Simulation summary

With SCAN, we obtain for Ta3Ni2Al4 in C222 a calculated electronic band gap of 0.00 eV. With PBEsol, we obtain for LaInSTe in R3m a calculated direct band gap of 1.491 eV.